Computed values

| Compound | Case | Functional | Remark | Result |
|---|---|---|---|---|
| amorphous form of InGaZnO$_{4}$ | Ga atom (bonded to 4 O; 3.01 Å from the defect) at an O vacancy (charge +2; the missing O was bonded to 2 In and 1 Ga; nearest metals In at 2.3 Å, In at 2.5 Å, Ga at 3.0 Å, In at 3.2 Å and Ga at 3.4 Å) | DFT (r2SCAN) | such values missed their lab check; a learned potential made the glass | quadrupole coupling C_Q of ⁷¹Ga 27.6 MHz; field-gradient asymmetry η 0.35 |
| amorphous form of Ga$_{2}$O$_{3}$ | Ga atom (bonded to 4 O; 2.57 Å from the defect) at interstitial H (charge -1; as H on metal; nearest metals Ga at 1.7 Å, Ga at 1.8 Å, Ga at 2.6 Å, Ga at 3.2 Å and Ga at 3.4 Å) | LAK on r2SCAN geometries | such values missed their lab check; a learned potential made the glass; usually not the lowest form at this charge | quadrupole coupling C_Q of ⁷¹Ga -16.3 MHz |
| non-crystalline In–Ga–Zn oxide with [In]:[Ga]:[Zn] = 1:3:2 | Ga atom (bonded to 4 O; 3.18 Å from the defect) at interstitial H (charge +1; as a hydroxyl; nearest metals Zn at 2.5 Å, In at 2.7 Å, Zn at 2.8 Å, Ga at 3.0 Å and Zn at 3.0 Å) | LAK on r2SCAN geometries | such values missed their lab check; a learned potential made the glass | quadrupole coupling C_Q of ⁷¹Ga -19.1 MHz |
| a-In-Ga-O (cation ratio In:Ga = 1:1) | Ga atom (bonded to 4 O; to 5 O without the defect; 3.56 Å from the defect) at interstitial H (charge +1; as a hydroxyl; nearest metals In at 2.7 Å, In at 2.7 Å, In at 2.7 Å, Ga at 3.0 Å and In at 3.3 Å) | LAK on r2SCAN geometries | such values missed their lab check; a learned potential made the glass | quadrupole coupling C_Q of ⁷¹Ga 15.4 MHz |
| amorphous In-Ga-Zn oxide (In:Ga:Zn = 2:2:1) | Ga atom (bonded to 4 O at 1.78 to 1.90 Å), defect-free, quenched sample 4 | HSE06 on r2SCAN geometries | such values missed their lab check; a learned potential made the glass | quadrupole coupling C_Q of ⁷¹Ga -27.0 MHz |